DFT results

Formula  Space group  System  Functional  Result
ScBiTe3  R3m  -  r²SCAN+rVV10  net magnetization 0.0 μ_B/atom
ZnP2O6 (zinc metaphosphate)  C2/c  Ru interstitial  r²SCAN, against HSE06's band edges  depth of the donor charge transition level from the CBM 3.47 eV; min(E_T − E_V, E_C − E_T) for the deepest defect level 3.39 eV
InY3Se6  Cmc21  (110) face  r²SCAN+rVV10  valence band maximum below the vacuum level 5.8 eV
CdCaSe2  I41/amd  -  r²SCAN+rVV10  volumetric mass density 5.31 g/cm^3; energy of cohesion 3.72 eV atom⁻¹